{"formula": "K2LiBiCl6", "sg": "P2_1/c", "xc": "r2SCAN+rVV10", "theoretical least direct gap [eV]": 4.32, "theoretical band gap with spin-orbit coupling [eV]": 3.10}
{"formula": "Sc4Ru2Sn5", "sg": "P2/m", "xc": "r2SCAN", "volume [Å³/atom]": 21}
{"formula": "Sr3CaMn2O5S2", "sg": "I-4m2", "xc": "r2SCAN", "magnetic moment [μB/atom]": 0.0}
{"formula": "CmCoH4", "sg": "Cmcm", "xc": "r2SCAN", "volume [Å³/atom]": 9}
{"formula": "V2O2BrCl", "sg": "Pmm2", "xc": "r2SCAN+U+rVV10", "electron mass (along b) [m_e]": 2.2, "electron mass (along a) [m_e]": 5.3}
{"formula": "Zr6ZnSb2", "sg": "P-62m", "xc": "r2SCAN", "elastic constant (C11) [GPa]": 210, "elastic constant (C12) [GPa]": 80.2, "elastic constant (C13) [GPa]": 78.0, "elastic constant (C33) [GPa]": 162, "elastic constant (C44) [GPa]": 75.9}
{"formula": "Hf2NiGa3", "sg": "Cm", "xc": "r2SCAN", "colour CIELAB (L*)": 74, "colour CIELAB (a*)": 1, "colour CIELAB (b*)": 0.00, "colour CIELAB (C*)": 1}
{"formula": "Sc3CoNi", "sg": "Pmmn", "xc": "r2SCAN", "elastic constant (C11) [GPa]": 141, "elastic constant (C12) [GPa]": 76.8, "elastic constant (C13) [GPa]": 71.9, "elastic constant (C22) [GPa]": 127, "elastic constant (C23) [GPa]": 44.1, "elastic constant (C33) [GPa]": 175}
{"formula": "PdPt2Ga6", "sg": "P-3m1", "xc": "r2SCAN", "field gradient Vzz (Pd) [×10²¹ V/m²]": 0.67, "field gradient's asymmetry (Pd)": 0.00, "quadrupole coupling size (Pd) [MHz]": 10.8, "highest NQR line (Pd) [MHz]": 3.23}
{"formula": "Bi(TeO3)F", "sg": "P21/m", "xc": "r2SCAN", "electron mass (at 9° from [101]) [m_e]": 0.71, "electron mass (along b) [m_e]": 1.2, "electron mass (at 24° from the normal to the bc plane) [m_e]": 2.6}
{"formula": "BaSnSiSe4", "sg": "P2_1/m", "xc": "r2SCAN+rVV10", "mean Bader basin volume (Ba) [Å³]": 27.9, "mean Bader basin volume (Sn) [Å³]": 24.6, "mean Bader basin volume (Si) [Å³]": 7.7, "mean Bader basin volume (Se) [Å³]": 35.0}
{"formula": "Pd6AuSb2", "sg": "C2/m", "xc": "r2SCAN", "electrons per atom (filled shells, Pd 4d)": 9.4, "band centre from the Fermi level (filled shells, Pd 4d) [eV]": -2.91, "electrons per atom (filled shells, Au 5d)": 9.7, "band centre from the Fermi level (filled shells, Au 5d) [eV]": -4.31, "electrons per atom (filled shells, Sb 5s)": 1.6, "band centre from the Fermi level (filled shells, Sb 5s) [eV]": -10.18}
{"formula": "Ta4Nb2W3", "sg": "P-3m1", "xc": "r2SCAN", "reflectance (450 nm) [%]": 51, "reflectance (550 nm) [%]": 53, "reflectance (633 nm) [%]": 53, "reflectance (650 nm) [%]": 53}
{"formula": "RuIrS4", "sg": "P2_1/c", "case": "Mössbauer signal from 99Ru nuclei", "xc": "r2SCAN", "isomer shift against Ru metal (Ru) [mm/s]": -0.43, "quadrupole coupling (Ru) [mm/s]": -0.32, "field gradient Vzz (Ru) [×10²¹ V/m²]": -4.18, "field gradient's asymmetry (Ru)": 0.37}
{"formula": "C19H19NO", "sg": "Cc", "xc": "r2SCAN+rVV10", "mean Bader charge (C) [e]": 0.10, "mean Bader charge (H) [e]": 0.03, "mean Bader charge (O) [e]": -1.16, "mean Bader charge (N) [e]": -1.29}
{"formula": "SrPd3Tl2", "sg": "P6/mmm", "xc": "r2SCAN", "states at Fermi level with spin-orbit coupling [per eV per atom]": 0.23}
{"formula": "Ti8AgZn3", "sg": "P4/mmm", "xc": "r2SCAN", "mean interband ε2 from 800 to 2500 nm": 29}
{"formula": "NbMnRhGa", "sg": "F-43m", "xc": "r2SCAN", "interband ε2 (3 eV)": 21, "interband ε2 (5 eV)": 12}
{"formula": "MgFeTiO4", "sg": "P4_1", "xc": "r2SCAN+U shifted to the HSE06 gap", "theoretical onset above band gap [eV]": 0.12, "onset of direct absorption at 10 per μm [eV]": 3.71, "direct absorption at 589 nm [per μm]": 0.00, "efficiency of an ideal solar cell 0.5 μm thick by direct absorption [%]": 12.3}
{"formula": "TlCaFeCl5", "sg": "C2/c", "xc": "r2SCAN+U+rVV10", "energy above hull [meV/atom]": 65, "density [g/cm³]": 3.46, "formation energy with spin-orbit coupling [eV/atom]": -1.705}
{"formula": "K2Fe(SO4)2·2H2O", "sg": "P-1", "xc": "r2SCAN+U", "energy above hull [meV/atom]": 0.0, "density [g/cm³]": 2.71}
{"formula": "Ru2GaSn", "sg": "Fm-3m", "xc": "r2SCAN", "shear modulus [GPa]": 86.6, "Young's modulus [GPa]": 228, "Poisson ratio": 0.32, "density [g/cm³]": 10.8, "hydrostatic bulk modulus [GPa]": 209, "universal anisotropy index": 0.16}
{"formula": "Ba2Mg2Bi2Sb", "sg": "C2/m", "xc": "r2SCAN+rVV10", "electrons per atom (filled shells, Ba 5p)": 6.0, "band centre from the valence band top (filled shells, Ba 5p) [eV]": -13.86, "electrons per atom (filled shells, Bi 6s)": 1.9, "band centre from the valence band top (filled shells, Bi 6s) [eV]": -10.55, "electrons per atom (filled shells, Bi 6p)": 4.6, "band centre from the valence band top (filled shells, Bi 6p) [eV]": -1.97}
{"formula": "SrY2Mg3", "sg": "P4/mmm", "xc": "r2SCAN", "unscreened plasma energy of free electrons [eV]": 3.16, "least unscreened plasma energy over polarisations [eV]": 2.42, "lowest plasmon [eV]": 10.45, "plasmonic quality −ε1/ε2 at 633 nm": 0.26, "sunlight absorbed by an opaque piece [%]": 42, "daylight through a 10 nm film [%]": 34}